Calculated properties

Task: estimate the r²SCAN result for a neutral Ti antisite on the Sr site (TiSr) (20-fold site) in NaSr2LaTi4O12 [P-42m, No. 111] (supercell size: 40 atoms, reference: pure elements) (remark: doubtful: it includes the strain energy of another functional's geometry).
Answer: E_f 4.00 eV

Task: estimate the PET-OMAD-S (machine-learned potential) result for a neutral Ta-site vacancy (VTa) in ordered Ta3Sn0.5Ge0.5 [Pm-3, No. 200] (supercell size: 32 atoms, reference: pure elements).
Answer: E_f 2.13 eV

Task: estimate the GGA-PBE result for a neutral Sr-site vacancy (VSr) in Sr2LaRuO6 [R-3, No. 148] (supercell size: 30 atoms, reference: pure elements) (remark: not the ground state; doubtful: it includes the strain energy of another functional's geometry).
Answer: E_f 6.64 eV

Task: estimate the GGA-PBE result for neutral interstitial Cu (Cu_i) in ordered MgSe0.25Te0.75 [Cm, No. 8] (supercell size: 32 atoms, reference: pure elements).
Answer: E_f 1.99 eV

Q: What does GGA-PBEsol give for a neutral C-site vacancy (v_C) (next to 2 Ta and 4 V) in Ta2VC3 [I4/mmm, No. 139] (supercell size: 30 atoms, reference: pure elements)?
A: The E_f is -0.20 eV.

Task: estimate the GGA-PBE result for neutral interstitial O (O_i) in stishovite (silica) [P42/mnm, No. 136] (O-rich environment, 24 atoms per supercell).
Answer: E_f 5.54 eV

Q: What does GGA-PBEsol give for a neutral Ti antisite on the Ta site (TiTa) in TiNb2TaC4 [P2/m, No. 10] (supercell size: 32 atoms, reference: pure elements)?
A: The E_f is -0.55 eV.

Task: estimate the MACE-MPA-0 (machine-learned potential) result for a neutral Cu vacancy in Cu2GaAlO4 [P-3m1] (under -1.2% of biaxial strain in the (0001) plane, 32-atom cell, from the pure elements).
Answer: E_f 0.71 eV

Task: estimate the r²SCAN result for neutral interstitial O (O_i) in ferroelectric orthorhombic zirconia (Zr-rich environment, 24 atoms per supercell).
Answer: E_f 7.27 eV

Q: What does SevenNet-l3i5+D3(BJ) (machine-learned potential) give for a neutral I-site vacancy (VI) in PI3 (phosphorus triiodide) [R-3, No. 148] (I-rich environment, 32 atoms per supercell)?
A: The E_f is 1.48 eV.

Task: estimate the r²SCAN result for a neutral C vacancy in CSi9 [I-4m2] (50-atom cell, C-rich) (remark: doubtful: it includes the strain energy of another functional's geometry).
Answer: E_f 0.39 eV

Task: estimate the RPBE result for a neutral O-site vacancy (VO) (site 6 of 6) in TiSiO4 (titanium orthosilicate) [P2, No. 3] (supercell size: 36 atoms, reference: pure elements) (remark: doubtful: it includes the strain energy of another functional's geometry).
Answer: E_f 4.94 eV

Task: estimate the GGA-PBEsol result for a neutral Li antisite on the Mg site (LiMg) in LiMgH3 [R3c, No. 161] (supercell size: 70 atoms, reference: pure elements) (remark: doubtful: it includes the strain energy of another functional's geometry).
Answer: E_f 2.23 eV

Task: estimate the PET-OMat-S (machine-learned potential) result for a neutral Al antisite on the Zr site (AlZr) (site 1 of 3) in Zr5Al2C3 [R-3m, No. 166] (supercell size: 30 atoms, reference: pure elements).
Answer: E_f 3.70 eV

Task: estimate the MACE-MPA-0+D3(BJ) (machine-learned potential) result for a neutral Sn-site vacancy (VSn) in Ba2ZrSnO6 [Fm-3m, No. 225] (supercell size: 40 atoms, reference: pure elements).
Answer: E_f 10.86 eV

Q: What does PET-OMat-S (machine-learned potential) give for a neutral Al-on-Ga antisite (site 1 of 3) in Ga3Al4As7 [Cm] (42-atom cell, from the pure elements)?
A: The E_f is -0.29 eV.

Task: estimate the r²SCAN result for a neutral Si-site vacancy (VSi) in ZrTaSi2 [R-3m, No. 166] (supercell size: 28 atoms, reference: pure elements).
Answer: E_f 1.61 eV

Task: estimate the GGA-PBEsol result for neutral interstitial O (O_i) in diamond cubic silicon (supercell size: 32 atoms, reference: pure elements).
Answer: E_f -2.55 eV

Task: estimate the r²SCAN result for a neutral F-site vacancy (VF) in a sheet of SrBiTe2F (supercell size: 20 atoms, reference: pure elements) (remark: doubtful: it includes the strain energy of another functional's geometry).
Answer: E_f 6.36 eV

Task: estimate the TPSS result for a neutral N-site vacancy (VN) (site 2 of 2) in TaNbN [P31m, No. 157] (supercell size: 27 atoms, reference: pure elements) (remark: doubtful: it includes the strain energy of another functional's geometry).
Answer: E_f 3.65 eV

Q: What does r2SCAN+rVV10 give for a neutral I antisite on the S site (IS) in SbSI (antimony sulfoiodide) [Pnma, No. 62] (supercell size: 24 atoms, reference: pure elements) (remark: doubtful: it includes the strain energy of another functional's geometry)?
A: The E_f is 1.52 eV.

Task: estimate the GGA-PBEsol result for a neutral Ge-site vacancy (VGe) in MoGeSi [I4mm, No. 107] (supercell size: 27 atoms, reference: pure elements).
Answer: E_f 2.78 eV

Task: estimate the GGA-PBE result for neutral interstitial Te (Te_i) in MgTe (magnesium telluride) [Cmc21, No. 36] (in-plane strain: +1.5% biaxial, plane: (10-10), cell size: 32 atoms, μ_Mg at the Mg-rich limit).
Answer: E_f 2.98 eV

Task: estimate the r2SCAN+rVV10 result for a neutral As vacancy in Al2AsSb [P3m1] (36-atom cell, from the pure elements) (remark: doubtful: it includes the strain energy of another functional's geometry).
Answer: E_f 4.13 eV